## cubic ZrPd₂Cd intermetallic [Fm3̄m, no. 225]
TM results
V/N: 17.4 Å³/atom